Simulation summary

Compound	Symmetry	Case	Method	100 × F$_{cubic}$/F$_{harmonic}$ at classical thermal displacements	4ph percentage of the scattering rate of heat-carrying modes	Wave-like tunneling share of κ$_{L}$ in percent
WOF3	P212121	at 300 K	r2SCAN+U	18	13	10
RbScO2	R-3m	at 600 K	DFT (r2SCAN)	22	17	8
Cu$_{2}$NiO$_{3}$	Pmmn, No. 59	at 600 kelvin	r2SCAN+U	28	12	6
SrAl$_{2}$SiO$_{3}$N$_{2}$	P2$_{1}$2$_{1}$2$_{1}$, No. 19	at 600 kelvin	DFT (r2SCAN)	19	20	50
Nb$_{2}$Te$_{3}$	C2/m, No. 12	at 300 kelvin	r2SCAN+rVV10	16	6	5
Li16Ta2ON8	R-3	at 600 K	DFT (r2SCAN)	23	10	42
Ni$_{3}$Sn$_{4}$	C2/m, No. 12	at 300 kelvin	DFT (r2SCAN)	20	6	4
AlB2-type VB2	P6/mmm	at 300 K	DFT (r2SCAN)	13	2	0.00
Sr3In(BO3)3	R-3	at 600 K	DFT (r2SCAN)	19	21	48
Cr$_{2}$O$_{5}$	Pmmn, No. 59	at 300 kelvin	r2SCAN+U+rVV10	15	19	4
SnBSe3	P1	at 300 K	r2SCAN+rVV10	17	9	9
MnO$_{2}$	Fd$\bar{3}$m, No. 227	at 600 kelvin	r2SCAN+U	17	5	3
Bi$_{2}$TeO$_{6}$	P2$_{1}$/c, No. 14	at 600 kelvin	DFT (r2SCAN)	19	17	22
SiTeS	P21/c	at 300 K	r2SCAN+rVV10	17	16	3
CdBeSe$_{2}$	Pmc2$_{1}$, No. 26	at 300 kelvin	DFT (r2SCAN)	20	11	1
TeSeF	P$\bar{1}$, No. 2	at 300 kelvin	r2SCAN+rVV10	20	15	5
CaSeO$_{3}$	P2$_{1}$/c, No. 14	at 300 kelvin	DFT (r2SCAN)	16	10	13
SrGeS$_{2}$	Pm, No. 6	at 600 kelvin	DFT (r2SCAN)	28	13	14
Nb$_{2}$PdSe$_{2}$S$_{4}$	C2/m, No. 12	at 600 kelvin	r2SCAN+rVV10	22	10	2
Fe$_{2}$AlB$_{2}$ MAB phase	-	at 300 kelvin	DFT (r2SCAN)	13	4	0.00
YAlIrO$_{6}$	P$\bar{3}$1c, No. 163	at 600 kelvin	DFT (r2SCAN)	19	6	9
RbV(HPO$_{3}$)$_{2}$	Cmc2$_{1}$, No. 36	at 300 kelvin	r2SCAN+U	15	19	18
Ba$_{2}$TmInSe$_{5}$	Cmc2$_{1}$, No. 36	at 300 kelvin	r2SCAN+rVV10	21	7	7
Li$_{4}$Be$_{3}$(AsO$_{4}$)$_{3}$Cl	P$\bar{4}$3n, No. 218	at 600 kelvin	DFT (r2SCAN)	23	10	10
cubanite (CuFe$_{2}$S$_{3}$)	-	at 300 kelvin	DFT (r2SCAN)	22	11	3
In$_{2}$S$_{3}$	R$\bar{3}$, No. 148	at 300 kelvin	DFT (r2SCAN)	19	7	11
PtSe$_{2}$F	P$\bar{1}$, No. 2	at 600 kelvin	r2SCAN+rVV10	23	25	10
RbDyS$_{2}$	R$\bar{3}$m, No. 166	at 600 kelvin	r2SCAN+rVV10	28	18	5
PtGeSe$_{4}$	C2/m, No. 12	at 600 kelvin	r2SCAN+rVV10	21	9	2
BiCdO3	R3	at 300 K	DFT (r2SCAN)	18	7	13
InSbO$_{4}$	P2$_{1}$/c, No. 14	at 600 kelvin	DFT (r2SCAN)	19	9	5
Ca$_{2}$InRuO$_{6}$	P2$_{1}$/c, No. 14	at 600 kelvin	DFT (r2SCAN)	22	15	28